[PBEsol] wurtzite AlAs (P63mc, hexagonal), neutral As self-interstitial, aluminum-rich, 36 atoms/cell (remark: doubtful: it includes the strain energy of another functional's geometry): energy of formation = 3.34 eV
[LAK] Hf2NbCN2 (P3m1, trigonal), neutral C self-interstitial, supercell size: 24 atoms, reference: pure elements (remark: doubtful: it includes the strain energy of another functional's geometry): energy of formation = 4.60 eV
[PBEsol] InGaSeTe, neutral antisite Se on the Te sublattice in a sheet, supercell size: 36 atoms, reference: pure elements: energy of formation = -0.66 eV
[LDA] NaAuF4 (I4/mcm), neutral Na interstitial, 24-atom cell, from the pure elements (remark: doubtful: it includes the strain energy of another functional's geometry): energy of formation = -2.56 eV
[PBE] MgV2O6 (C2/m, monoclinic), neutral O vacancy (5-fold site), supercell size: 27 atoms, reference: pure elements: energy of formation = 4.12 eV
[PET-OMAD-S (machine-learned potential)] PtSeTe (P3m1, trigonal), neutral antisite Pt on the Te sublattice, supercell size: 27 atoms, reference: pure elements: energy of formation = 1.65 eV
[PBE] GaAl2AsSb2 (Cm, monoclinic), neutral antisite Ga on the As sublattice, supercell size: 30 atoms, reference: pure elements (remark: doubtful: it includes the strain energy of another functional's geometry): energy of formation = 1.98 eV
[SevenNet-l3i5 (machine-learned potential)] WMoSeSTe2 (P3m1, trigonal), neutral S vacancy (next to 3 Mo), supercell size: 36 atoms, reference: pure elements (remark: doubtful: it includes the strain energy of another functional's geometry): energy of formation = 2.70 eV
[PBE] PbCdSeTe (R3m, rhombohedral), neutral Pb vacancy, biaxially strained by -0.5% in the (0001) plane, supercell of 28 atoms, pure-element chemical potentials: energy of formation = 1.61 eV
[TPSS] MgAgSb (I-4m2), neutral H interstitial, under +1.2% of biaxial strain in the (001) plane, 24-atom cell, from the pure elements (remark: doubtful: it includes the strain energy of another functional's geometry): energy of formation = 1.33 eV
[PBE] MoGeSi (I4mm, tetragonal), neutral Mo vacancy, supercell size: 27 atoms, reference: pure elements: energy of formation = 2.89 eV
[r²SCAN] Pd5CdAs (P4/mmm, tetragonal), neutral Cd self-interstitial, supercell size: 28 atoms, reference: pure elements: energy of formation = 0.88 eV
[MACE-MPA-0 (machine-learned potential)] Sn2Ge3SiN8 (C2/m, monoclinic), neutral N vacancy (next to 1 Ge, 1 Si and 2 Sn), supercell size: 28 atoms, reference: pure elements: energy of formation = 1.56 eV
[PBEsol] CuGaSTe (R3m, rhombohedral), neutral antisite Cu on the Ga sublattice, supercell size: 28 atoms, reference: pure elements: energy of formation = 0.68 eV
[PBE] TiNb2MoSi8 (C222, orthorhombic), neutral Nb vacancy, supercell size: 24 atoms, reference: pure elements (remark: doubtful: it includes the strain energy of another functional's geometry): energy of formation = 2.98 eV
[PBE] WMoAl10 (P312), neutral Mo-on-Al antisite (site 2 of 5), 36-atom cell, from the pure elements: energy of formation = 0.59 eV
[PET-MAD-S 1.6 (machine-learned potential)] Si3CGe2 (Cm, monoclinic), neutral antisite Ge on the Si sublattice (next to 1 C), supercell size: 30 atoms, reference: pure elements: energy of formation = 0.36 eV
[PET-OMat-S (machine-learned potential)] LiSrN (P42/mmc, tetragonal), neutral N vacancy, supercell size: 24 atoms, reference: pure elements: energy of formation = 2.10 eV
[PET-OMat-S+D3(BJ) (machine-learned potential)] RuGe (Pm-3m), neutral Ru vacancy, 32-atom cell, Ru-rich: energy of formation = 1.66 eV
[MACE-MPA-0 (machine-learned potential)] CoNi3Si8 (Pmmm, orthorhombic), neutral antisite Co on the Si sublattice (next to 4 Ni), supercell size: 24 atoms, reference: pure elements: energy of formation = -0.26 eV
[PBE+D3(BJ)] WMoSe4 (P-6m2, hexagonal), neutral antisite W on the Mo sublattice, supercell size: 24 atoms, reference: pure elements: energy of formation = 0.35 eV
[PBEsol] In3AlO6 (R3), neutral In vacancy (site 3 of 3), 40-atom cell, from the pure elements: energy of formation = 8.00 eV
[r²SCAN] Ta3NbN4O4 (Cm, monoclinic), neutral N vacancy (next to 2 Ta), supercell size: 36 atoms, reference: pure elements: energy of formation = 3.89 eV
[r2SCAN+SOC] Ta2WC3 (P21/m, monoclinic), neutral W vacancy, supercell size: 24 atoms, reference: pure elements (remark: doubtful: it includes the strain energy of another functional's geometry): energy of formation = 0.65 eV